Simulation summary

transition-state theory on PBEsol with r²SCAN+rVV10's prefactor predicts that an isolated Rh adatom at a close-packed step edge of Cu(100) (remark: the same calculation in r2SCAN+rVV10 missed its lab check on barriers; the adatom is metastable, as it's lower once it enters or rearranges the surface; the prefactor is assumed, and may be tenfold off) has a step-edge exchange rate per path for adatom descent at 25 °C of 7600 s⁻¹, a step-edge exchange rate per path for adatom descent at 100 °C of 430000 s⁻¹, a step-edge exchange rate per path for adatom descent at 250 °C of 4.3e+07 s⁻¹ and a step-edge exchange rate per path for adatom descent at 400 °C of 5.4e+08 s⁻¹.

transition-state theory on RPBE with PBEsol's prefactor predicts that a single Rh adatom at an A-type step on Rh(111) with Sn in every other edge site (remark: the same calculation in r2SCAN+rVV10 missed its lab check on barriers; the added element's arrangement is assumed; the prefactor is assumed, and may be tenfold off) has a step-edge exchange rate per path for adatom descent at 25 °C of 1.7e+09 s⁻¹, a step-edge exchange rate per path for adatom descent at 100 °C of 7e+09 s⁻¹, a step-edge exchange rate per path for adatom descent at 250 °C of 3.4e+10 s⁻¹ and a step-edge exchange rate per path for adatom descent at 400 °C of 8.3e+10 s⁻¹.

transition-state theory on PBEsol with r²SCAN+rVV10's prefactor predicts that a single Ir adatom at an A step (with a square microfacet), with Ti in every second site of its edge, of Ir(111) (remark: the same calculation in r2SCAN+rVV10 missed its lab check on barriers; the added element's arrangement is assumed; the prefactor is assumed, and may be tenfold off) has a step-edge exchange rate per path for adatom descent at 25 °C of 3.5e+10 s⁻¹ and a step-edge exchange rate per path for adatom descent at 100 °C of 8.2e+10 s⁻¹.

transition-state theory on RPBE with PBEsol's prefactor gives an isolated Mo adatom at a close-packed step edge of Ta(110) (remark: the same calculation in r2SCAN+rVV10 missed its lab check on barriers; the prefactor is assumed, and may be tenfold off) a step-edge exchange rate per path for adatom descent at 25 °C of 290000 s⁻¹, a step-edge exchange rate per path for adatom descent at 100 °C of 7e+06 s⁻¹, a step-edge exchange rate per path for adatom descent at 250 °C of 2.7e+08 s⁻¹ and a step-edge exchange rate per path for adatom descent at 400 °C of 2e+09 s⁻¹.

transition-state theory on PBEsol gives a single Ru adatom at an A step (with a square microfacet), with Bi in every third site of its edge, of Ru(0001) (remark: the same calculation in r2SCAN+rVV10 missed its lab check on barriers; the adatom is metastable, as it's lower once it enters or rearranges the surface; functionals disagree on its spin; the added element's arrangement is assumed; the prefactor is assumed, and may be tenfold off) a step-edge exchange rate per path for adatom descent at 25 °C of 450000 s⁻¹, a step-edge exchange rate per path for adatom descent at 100 °C of 1.1e+07 s⁻¹, a step-edge exchange rate per path for adatom descent at 250 °C of 3.9e+08 s⁻¹ and a step-edge exchange rate per path for adatom descent at 400 °C of 2.9e+09 s⁻¹.

transition-state theory on r²SCAN+rVV10 predicts that an isolated Ta adatom at a close-packed step edge of Mo(110) (remark: this method missed its lab check on barriers; the slab's magnetism may be an artefact; the prefactor is assumed, and may be tenfold off) has a step-edge exchange rate per path for adatom descent at 25 °C of 3.8 s⁻¹, a step-edge exchange rate per path for adatom descent at 100 °C of 790 s⁻¹, a step-edge exchange rate per path for adatom descent at 250 °C of 350000 s⁻¹ and a step-edge exchange rate per path for adatom descent at 400 °C of 1e+07 s⁻¹.

transition-state theory on r²SCAN+rVV10 predicts that a single Ag adatom at a B step (with a triangular microfacet) of Ag(111) (remark: this method missed its lab check on barriers; the prefactor is assumed, and may be tenfold off) has a step-edge exchange rate per path for adatom descent at 25 °C of 1.7e+09 s⁻¹, a step-edge exchange rate per path for adatom descent at 100 °C of 6.3e+09 s⁻¹ and a step-edge exchange rate per path for adatom descent at 250 °C of 2.9e+10 s⁻¹.

transition-state theory on RPBE gives a single Ta adatom at an A step (with a square microfacet) of Co(0001) (remark: the same calculation in r2SCAN+rVV10 missed its lab check on barriers; the prefactor is assumed, and may be tenfold off) a step-edge exchange rate per path for adatom descent at 25 °C of 5.3e+09 s⁻¹, a step-edge exchange rate per path for adatom descent at 100 °C of 1.8e+10 s⁻¹ and a step-edge exchange rate per path for adatom descent at 250 °C of 6.9e+10 s⁻¹.

transition-state theory on RPBE predicts that an isolated Ru adatom at the A-type step (square microfacet) of Ni(111) (remark: the same calculation in r2SCAN+rVV10 missed its lab check on barriers; the prefactor is assumed, and may be tenfold off; only a scale, as the barrier is under 3 kT) has a step-edge exchange rate per path for adatom descent at 250 °C of 1.6e+11 s⁻¹ and a step-edge exchange rate per path for adatom descent at 400 °C of 2.8e+11 s⁻¹.

transition-state theory on r²SCAN+rVV10 with PBEsol's prefactor predicts that an isolated platinum adatom at an A step on Pt(111) (remark: this method missed its lab check on barriers; the slab's magnetism may be an artefact; the prefactor is assumed, and may be tenfold off) has a step-edge exchange rate per path for adatom descent at 25 °C of 690000 s⁻¹, a step-edge exchange rate per path for adatom descent at 100 °C of 1.4e+07 s⁻¹, a step-edge exchange rate per path for adatom descent at 250 °C of 4e+08 s⁻¹ and a step-edge exchange rate per path for adatom descent at 400 °C of 2.7e+09 s⁻¹.